First-principles data

At the Boltzmann equation in r2SCAN+rVV10 level, AgCdInS3 (#8) shows a fractional contribution of intermode tunnelling to κ_ph at T = 300 K from the phonon Boltzmann equation in r2SCAN of 9.00 %, a ratio of maximum to minimum directional lattice thermal conductivity at 300 K from the Boltzmann transport equation with the r2SCAN functional of 1.75, a minimum principal component of κ_ph(300 K) from the BTE at the r²SCAN level of 0.86 W/m-K, a mean phonon Γ/ω at 300 K (r2SCAN BTE) of 3.70 % and an orientation-averaged phonon thermal conductivity at 300 K from r²SCAN Boltzmann transport calculations of 1.10 W/m-K.
According to Boltzmann equation in r2SCAN, MgGa2SiN4 (#121) has a fractional contribution of intermode tunnelling to κ_ph at T = 300 K from the phonon Boltzmann equation in r2SCAN of 0.16 %, a ratio of maximum to minimum directional lattice thermal conductivity at 300 K from the Boltzmann transport equation with the r2SCAN functional of 1.10, a minimum principal component of κ_ph(300 K) from the BTE at the r²SCAN level of 80.95 W/m-K, a mean phonon Γ/ω at 300 K (r2SCAN BTE) of 0.37 % and a r2SCAN direction-averaged lattice thermal conductivity κ_L at 300 K of 86.3 W/m-K.
At the Boltzmann equation in r2SCAN+rVV10 level, SnGe2Te3 (Cm) shows a fractional contribution of intermode tunnelling to κ_ph at T = 300 K from the phonon Boltzmann equation in r2SCAN of 7.00 %, a ratio of maximum to minimum directional lattice thermal conductivity at 300 K from the Boltzmann transport equation with the r2SCAN functional of 1.76, a minimum principal component of κ_ph(300 K) from the BTE at the r²SCAN level of 1.41 W/m-K, a mean phonon Γ/ω at 300 K (r2SCAN BTE) of 2.00 % and an orientation-averaged phonon thermal conductivity at 300 K from r²SCAN Boltzmann transport calculations of 2.09 W/m-K.
At the Boltzmann equation in r2SCAN level, Mg2NbO2F3 (#62) shows a fractional contribution of intermode tunnelling to κ_ph at T = 300 K from the phonon Boltzmann equation in r2SCAN of 4.90 %, a ratio of the largest to the smallest principal lattice thermal conductivity at 300 K calculated with r2SCAN of 4.6, a κ_lat along the lowest-conductivity axis (T = 300 K, r²SCAN) of 4.06 W/m-K, a r2SCAN average phonon linewidth-to-frequency ratio at 300 K of 1.3 % and an orientation-averaged phonon thermal conductivity at 300 K from r²SCAN Boltzmann transport calculations of 10.67 W/m-K.
According to Boltzmann equation in r2SCAN+rVV10, Zn3TeSe2 (#9) has a fractional contribution of intermode tunnelling to κ_ph at T = 300 K from the phonon Boltzmann equation in r2SCAN of 1.73 %, a ratio of maximum to minimum directional lattice thermal conductivity at 300 K from the Boltzmann transport equation with the r2SCAN functional of 1.15, a minimum principal component of κ_ph(300 K) from the BTE at the r²SCAN level of 10.34 W/m-K, a mean phonon Γ/ω at 300 K (r2SCAN BTE) of 1.02 % and an orientation-averaged phonon thermal conductivity at 300 K from r²SCAN Boltzmann transport calculations of 11.22 W/m-K.
At the Boltzmann equation in r2SCAN level, ZrSnO4 (Pca21) shows a fractional contribution of intermode tunnelling to κ_ph at T = 300 K from the phonon Boltzmann equation in r2SCAN of 5.96 %, a ratio of maximum to minimum directional lattice thermal conductivity at 300 K from the Boltzmann transport equation with the r2SCAN functional of 1.30, a minimum principal component of κ_ph(300 K) from the BTE at the r²SCAN level of 7.90 W/m-K, a mean phonon Γ/ω at 300 K (r2SCAN BTE) of 1.32 % and a r2SCAN direction-averaged lattice thermal conductivity κ_L at 300 K of 9.4 W/m-K.
At the Boltzmann equation in r2SCAN level, CoGaV3Se8 (#160) shows a fractional contribution of intermode tunnelling to κ_ph at T = 300 K from the phonon Boltzmann equation in r2SCAN of 1.91 % and a mean phonon Γ/ω at 300 K (r2SCAN BTE) of 1.15 %.
According to Boltzmann equation in r2SCAN, Al2CTe (#122) has a fractional contribution of intermode tunnelling to κ_ph at T = 300 K from the phonon Boltzmann equation in r2SCAN of 0.81 %, a ratio of maximum to minimum directional lattice thermal conductivity at 300 K from the Boltzmann transport equation with the r2SCAN functional of 1.16, a minimum principal component of κ_ph(300 K) from the BTE at the r²SCAN level of 19.51 W/m-K, a mean phonon Γ/ω at 300 K (r2SCAN BTE) of 0.49 % and a r2SCAN direction-averaged lattice thermal conductivity κ_L at 300 K of 20.6 W/m-K.
At the Boltzmann equation in r2SCAN level, half-Heusler TiCoSb (F-43m) shows a fractional contribution of intermode tunnelling to κ_ph at T = 300 K from the phonon Boltzmann equation in r2SCAN of 0.38 %, a ratio of maximum to minimum directional lattice thermal conductivity at 300 K from the Boltzmann transport equation with the r2SCAN functional of 1.00, a minimum principal component of κ_ph(300 K) from the BTE at the r²SCAN level of 24.97 W/m-K, a mean phonon Γ/ω at 300 K (r2SCAN BTE) of 0.39 % and an orientation-averaged phonon thermal conductivity at 300 K from r²SCAN Boltzmann transport calculations of 24.97 W/m-K. In experiments on it, the thermal conductivity is 25 W/(m K) (half-Heusler, 323 K, undoped).
At the Boltzmann equation in r2SCAN+rVV10 level, tin(IV) fluoride (SnF4) (#139) shows a fractional contribution of intermode tunnelling to κ_ph at T = 300 K from the phonon Boltzmann equation in r2SCAN of 6.08 %, a ratio of maximum to minimum directional lattice thermal conductivity at 300 K from the Boltzmann transport equation with the r2SCAN functional of 3.74, a minimum principal component of κ_ph(300 K) from the BTE at the r²SCAN level of 2.15 W/m-K, a mean phonon Γ/ω at 300 K (r2SCAN BTE) of 3.09 % and a r2SCAN orientation-averaged lattice thermal conductivity κ_lat at T = 300 K (dispersion included for layered and chain crystals) of 6.10 W/m-K.
At the Boltzmann equation in r2SCAN level, AgCuB2Se4 (#17) shows a fractional contribution of intermode tunnelling to κ_ph at T = 300 K from the phonon Boltzmann equation in r2SCAN of 38.67 %, a ratio of maximum to minimum directional lattice thermal conductivity at 300 K from the Boltzmann transport equation with the r2SCAN functional of 1.13, a minimum principal component of κ_ph(300 K) from the BTE at the r²SCAN level of 0.90 W/m-K, a mean phonon Γ/ω at 300 K (r2SCAN BTE) of 2.87 % and an orientation-averaged phonon thermal conductivity at 300 K from r²SCAN Boltzmann transport calculations of 0.95 W/m-K.
At the Boltzmann equation in r2SCAN+rVV10 level, Cd2ZnAsI3 (#6) shows a fractional contribution of intermode tunnelling to κ_ph at T = 300 K from the phonon Boltzmann equation in r2SCAN of 12.43 %, a ratio of maximum to minimum directional lattice thermal conductivity at 300 K from the Boltzmann transport equation with the r2SCAN functional of 2.04, a minimum principal component of κ_ph(300 K) from the BTE at the r²SCAN level of 0.39 W/m-K, a mean phonon Γ/ω at 300 K (r2SCAN BTE) of 5.71 % and an orientation-averaged phonon thermal conductivity at 300 K from r²SCAN Boltzmann transport calculations of 0.62 W/m-K.